Computed values

At the r2SCAN meta-GGA level, chalcopyrite ZnSnP₂ (I-42d, tetragonal) shows a ρ_calc of 4.52 g/cc, a decomposition energy (negative if stable) of -26 meV per atom and a cohesion energy of 3.15 eV atom⁻¹. Measurements on it find a density of 4.52 g/cm³ (chalcopyrite, 298 K, X-ray).
At the r2SCAN meta-GGA level, LuInO3 (R-3) shows a ρ_calc of 8.51 g/cc, a decomposition energy (negative if stable) of 45 meV per atom and a cohesion energy of 5.86 eV atom⁻¹. As measured, LuInO3 (P63cm) has a density of 8.3 g/cm³.
According to r2SCAN meta-GGA, perovskite DyVO₃ has a ρ_calc of 7.77 g/cc and a decomposition energy (negative if stable) of -50 meV per atom.
At the r2SCAN meta-GGA level, tetragonal double perovskite Sr₂GaSbO₆ shows a ρ_calc of 6.30 g/cc, a decomposition energy (negative if stable) of -13 meV per atom and a cohesion energy of 5.07 eV atom⁻¹. Measurements on Sr2GaSbO6 (I4/m) find a density of 6.22 g/cm³ (tetragonal).
According to r2SCAN meta-GGA, HfSiSe (P4/nmm, tetragonal) has a ρ_calc of 8.23 g/cc, a decomposition energy (negative if stable) of -38 meV per atom, a cohesion energy of 5.65 eV atom⁻¹ and a density of states at the Fermi level of 0.16 per eV per atom. Experiment gives it a density of 8.65 g/cm³ (tetragonal, X-ray density).
At the r2SCAN+rVV10 level, ordered Mg₀.₇₅Hg₀.₂₅Te (P-43m, cubic) shows a ρ_calc of 4.83 g/cc, a decomposition energy (negative if stable) of 10 meV per atom and a cohesion energy of 2.83 eV atom⁻¹.
According to r2SCAN meta-GGA, BaAlGe (P-6m2, hexagonal) has a ρ_calc of 4.61 g/cc, a decomposition energy (negative if stable) of -22 meV per atom, a cohesion energy of 3.74 eV atom⁻¹ and a density of states at the Fermi level of 0.46 per eV per atom.
At the r2SCAN meta-GGA level, CdHfO₃ (R-3, rhombohedral) shows a ρ_calc of 8.57 g/cc, a decomposition energy (negative if stable) of 25 meV per atom and a cohesion energy of 5.95 eV atom⁻¹.